compound & symmetry & case & theory & remark & result \\
\hline
P & P-3m1 & at 600 K & r2SCAN+rVV10 & - & lattice component of thermal conductivity (κ_l) 32 W/m-K; isotopically pure lattice thermal conductivity 32 W/m-K; lattice contribution to the thermal conductivity with 100 nm grains 19 W/m-K; lattice contribution to the thermal diffusivity 17 mm²/s; volumetric heat capacity at constant volume 1.83 MJ/(m³ K); anharmonic linewidth/frequency (heat-capacity-weighted, %) 0.93 \\
InAl2N3 & Cmc21 & calculated at 300 K & DFT (r2SCAN) & - & lattice component of thermal conductivity (κ_l) 64 W/m-K; isotopically pure lattice thermal conductivity 64 W/m-K; lattice contribution to the thermal conductivity with 100 nm grains 15 W/m-K; lattice contribution to the thermal diffusivity 28 mm²/s; volumetric heat capacity at constant volume 2.31 MJ/(m³ K); anharmonic linewidth/frequency (heat-capacity-weighted, %) 0.36 \\
ordered LaIn0.5Ga0.5O3 & P21/c & calculated at 600 K & DFT (r2SCAN) & - & κ_L along a 2.5 W/m-K; b-axis lattice thermal conductivity 2.1 W/m-K; phonon thermal conductivity parallel to c 2.5 W/m-K \\
BiFe2ScO6 & R3 & calculated at 600 K & r2SCAN+U & - & κ_L along a 2.5 W/m-K; b-axis lattice thermal conductivity 2.5 W/m-K; phonon thermal conductivity parallel to c 2.2 W/m-K \\
La2OSeF2 & P63/m & calculated at 600 K & DFT (r2SCAN) & - & lattice component of thermal conductivity (κ_l) 1.6 W/m-K; isotopically pure lattice thermal conductivity 1.6 W/m-K; lattice contribution to the thermal conductivity with 100 nm grains 1.4 W/m-K; lattice contribution to the thermal diffusivity 0.76 mm²/s; volumetric heat capacity at constant volume 2.12 MJ/(m³ K); anharmonic linewidth/frequency (heat-capacity-weighted, %) 4.5 \\
La2MgGeO6 & R-3 & calculated at 600 K & DFT (r2SCAN) & - & κ_L along a 1.7 W/m-K; b-axis lattice thermal conductivity 1.7 W/m-K; phonon thermal conductivity parallel to c 2.0 W/m-K \\
Co5AlO8 & R-3m & calculated at 600 K & r2SCAN+U & - & κ_L along a 22 W/m-K; b-axis lattice thermal conductivity 22 W/m-K; phonon thermal conductivity parallel to c 21 W/m-K \\
rhombohedral sodium niobate & R3c & calculated at 600 K & DFT (r2SCAN) & - & κ_L along a 2.3 W/m-K; b-axis lattice thermal conductivity 2.3 W/m-K; phonon thermal conductivity parallel to c 2.3 W/m-K \\
LaMnO4 & I41/amd & calculated at 600 K & r2SCAN+U & - & lattice component of thermal conductivity (κ_l) 4.0 W/m-K; isotopically pure lattice thermal conductivity 4.0 W/m-K; lattice contribution to the thermal conductivity with 100 nm grains 3.3 W/m-K; lattice contribution to the thermal diffusivity 1.6 mm²/s; volumetric heat capacity at constant volume 2.56 MJ/(m³ K); anharmonic linewidth/frequency (heat-capacity-weighted, %) 4.2 \\
Co3(C2O4)(SeO3)2 & C2/m & calculated at 300 K & r2SCAN+U & - & lattice component of thermal conductivity (κ_l) 3.9 W/m-K; isotopically pure lattice thermal conductivity 4.0 W/m-K; lattice contribution to the thermal conductivity with 100 nm grains 3.0 W/m-K; lattice contribution to the thermal diffusivity 1.7 mm²/s; volumetric heat capacity at constant volume 2.36 MJ/(m³ K); anharmonic linewidth/frequency (heat-capacity-weighted, %) 2.9 \\
Y2O2Te (yttrium oxytelluride) & Fddd & calculated at 600 K & DFT (r2SCAN) & - & κ_L along a 2.7 W/m-K; b-axis lattice thermal conductivity 2.0 W/m-K; phonon thermal conductivity parallel to c 2.7 W/m-K \\
BaSiS3 & C2/c & calculated at 300 K & r2SCAN+rVV10 & - & lattice component of thermal conductivity (κ_l) 1.1 W/m-K; isotopically pure lattice thermal conductivity 1.2 W/m-K; lattice contribution to the thermal conductivity with 100 nm grains 0.75 W/m-K; lattice contribution to the thermal diffusivity 0.93 mm²/s; volumetric heat capacity at constant volume 1.24 MJ/(m³ K); anharmonic linewidth/frequency (heat-capacity-weighted, %) 3.4 \\
CuV(PO4)2 & P21/m & at 300 K & DFT (r2SCAN) & - & κ_L along a 5.5 W/m-K; b-axis lattice thermal conductivity 7.3 W/m-K; phonon thermal conductivity parallel to c 6.8 W/m-K \\
CuIrSiS4 & Imma & calculated at 600 K & DFT (r2SCAN) & - & κ_L along a 7.5 W/m-K; b-axis lattice thermal conductivity 8.3 W/m-K; phonon thermal conductivity parallel to c 7.6 W/m-K \\
La2OS2 & Cmc21 & calculated at 300 K & DFT (r2SCAN) & - & lattice component of thermal conductivity (κ_l) 2.2 W/m-K; isotopically pure lattice thermal conductivity 2.2 W/m-K; lattice contribution to the thermal conductivity with 100 nm grains 1.7 W/m-K; lattice contribution to the thermal diffusivity 1.4 mm²/s; volumetric heat capacity at constant volume 1.64 MJ/(m³ K); anharmonic linewidth/frequency (heat-capacity-weighted, %) 3.4 \\
KCr5S8 & C2/m & calculated at 300 K & DFT (r2SCAN) & - & lattice component of thermal conductivity (κ_l) 4.2 W/m-K; isotopically pure lattice thermal conductivity 4.2 W/m-K; lattice contribution to the thermal conductivity with 100 nm grains 3.3 W/m-K; lattice contribution to the thermal diffusivity 2.1 mm²/s; volumetric heat capacity at constant volume 1.98 MJ/(m³ K); anharmonic linewidth/frequency (heat-capacity-weighted, %) 1.9 \\
CdGeAsP & Cc & calculated at 300 K & DFT (r2SCAN) & - & lattice component of thermal conductivity (κ_l) 8.5 W/m-K; isotopically pure lattice thermal conductivity 8.6 W/m-K; lattice contribution to the thermal conductivity with 100 nm grains 3.2 W/m-K; lattice contribution to the thermal diffusivity 5.3 mm²/s; volumetric heat capacity at constant volume 1.60 MJ/(m³ K); anharmonic linewidth/frequency (heat-capacity-weighted, %) 0.99 \\
CsYbS2 & R-3m & at 300 K & r2SCAN+rVV10 & - & lattice component of thermal conductivity (κ_l) 5.2 W/m-K; isotopically pure lattice thermal conductivity 5.4 W/m-K; lattice contribution to the thermal conductivity with 100 nm grains 3.7 W/m-K; lattice contribution to the thermal diffusivity 3.7 mm²/s; volumetric heat capacity at constant volume 1.41 MJ/(m³ K); anharmonic linewidth/frequency (heat-capacity-weighted, %) 0.95 \\
LaHfTaO6 & P-31c & calculated at 600 K & DFT (r2SCAN) & - & κ_L along a 2.7 W/m-K; b-axis lattice thermal conductivity 2.7 W/m-K; phonon thermal conductivity parallel to c 2.1 W/m-K \\
Sr3Te2Se & P-3m1 & calculated at 300 K & r2SCAN+rVV10 & - & κ_L along a 6.3 W/m-K; b-axis lattice thermal conductivity 6.3 W/m-K; phonon thermal conductivity parallel to c 7.2 W/m-K \\
Er3GaS6 & Cmc21 & calculated at 300 K & DFT (r2SCAN) & - & κ_L along a 3.5 W/m-K; b-axis lattice thermal conductivity 2.5 W/m-K; phonon thermal conductivity parallel to c 3.7 W/m-K \\
BaGeIrO6 & P312 & calculated at 300 K & DFT (r2SCAN) & - & κ_L along a 6.6 W/m-K; b-axis lattice thermal conductivity 6.6 W/m-K; phonon thermal conductivity parallel to c 3.5 W/m-K \\
rhodium(III) oxide(II) & - & calculated at 300 K & DFT (r2SCAN) & - & lattice component of thermal conductivity (κ_l) 49 W/m-K; isotopically pure lattice thermal conductivity 49 W/m-K; lattice contribution to the thermal conductivity with 100 nm grains 22 W/m-K; lattice contribution to the thermal diffusivity 17 mm²/s; volumetric heat capacity at constant volume 2.92 MJ/(m³ K); anharmonic linewidth/frequency (heat-capacity-weighted, %) 0.39 \\
brownmillerite Sr2In2O5 & Ima2 & calculated at 300 K & DFT (r2SCAN) & - & κ_L along a 2.4 W/m-K; b-axis lattice thermal conductivity 2.5 W/m-K; phonon thermal conductivity parallel to c 2.6 W/m-K \\
Zr5Sb3S & P63/mcm & calculated at 600 K & DFT (r2SCAN) & metallic, and in good metals electrons carry most of the heat; the lattice part leaves out scattering by electrons, so may be too high & lattice component of thermal conductivity (κ_l) 1.9 W/m-K; isotopically pure lattice thermal conductivity 1.9 W/m-K; lattice contribution to the thermal conductivity with 100 nm grains 1.7 W/m-K; lattice contribution to the thermal diffusivity 0.96 mm²/s; volumetric heat capacity at constant volume 1.95 MJ/(m³ K); anharmonic linewidth/frequency (heat-capacity-weighted, %) 2.9 \\
Ba2InO3Br & P4/nmm & calculated at 300 K & DFT (r2SCAN) & - & lattice component of thermal conductivity (κ_l) 1.9 W/m-K; isotopically pure lattice thermal conductivity 1.9 W/m-K; lattice contribution to the thermal conductivity with 100 nm grains 1.6 W/m-K; lattice contribution to the thermal diffusivity 1.0 mm²/s; volumetric heat capacity at constant volume 1.84 MJ/(m³ K); anharmonic linewidth/frequency (heat-capacity-weighted, %) 5.9 \\
ScGaAl2O6 & C2/c & calculated at 600 K & DFT (r2SCAN) & - & lattice component of thermal conductivity (κ_l) 4.6 W/m-K; isotopically pure lattice thermal conductivity 4.6 W/m-K; lattice contribution to the thermal conductivity with 100 nm grains 3.6 W/m-K; lattice contribution to the thermal diffusivity 1.3 mm²/s; volumetric heat capacity at constant volume 3.51 MJ/(m³ K); anharmonic linewidth/frequency (heat-capacity-weighted, %) 3.5 \\
Li2ZnSiO4 (lithium zinc silicate) & P21/c & calculated at 600 K & DFT (r2SCAN) & - & lattice component of thermal conductivity (κ_l) 4.5 W/m-K; isotopically pure lattice thermal conductivity 4.6 W/m-K; lattice contribution to the thermal conductivity with 100 nm grains 3.3 W/m-K; lattice contribution to the thermal diffusivity 1.3 mm²/s; volumetric heat capacity at constant volume 3.55 MJ/(m³ K); anharmonic linewidth/frequency (heat-capacity-weighted, %) 4.2 \\
Ba3CuPtO6 & C2/c & calculated at 300 K & DFT (r2SCAN) & - & lattice component of thermal conductivity (κ_l) 4.7 W/m-K; isotopically pure lattice thermal conductivity 4.7 W/m-K; lattice contribution to the thermal conductivity with 100 nm grains 3.3 W/m-K; lattice contribution to the thermal diffusivity 2.1 mm²/s; volumetric heat capacity at constant volume 2.22 MJ/(m³ K); anharmonic linewidth/frequency (heat-capacity-weighted, %) 1.7 \\
MgAu2F8 & P21/c & calculated at 300 K & DFT (r2SCAN) & - & lattice component of thermal conductivity (κ_l) 1.7 W/m-K; isotopically pure lattice thermal conductivity 1.7 W/m-K; lattice contribution to the thermal conductivity with 100 nm grains 1.4 W/m-K; lattice contribution to the thermal diffusivity 0.71 mm²/s; volumetric heat capacity at constant volume 2.45 MJ/(m³ K); anharmonic linewidth/frequency (heat-capacity-weighted, %) 3.4 \\
Al2TeS2 & I41md & calculated at 300 K & r2SCAN+rVV10 & - & lattice component of thermal conductivity (κ_l) 5.4 W/m-K; isotopically pure lattice thermal conductivity 5.5 W/m-K; lattice contribution to the thermal conductivity with 100 nm grains 2.6 W/m-K; lattice contribution to the thermal diffusivity 3.8 mm²/s; volumetric heat capacity at constant volume 1.42 MJ/(m³ K); anharmonic linewidth/frequency (heat-capacity-weighted, %) 0.93 \\
Sr3(BO3)P & P63/mmc & calculated at 300 K & DFT (r2SCAN) & - & κ_L along a 3.0 W/m-K; b-axis lattice thermal conductivity 3.0 W/m-K; phonon thermal conductivity parallel to c 2.9 W/m-K \\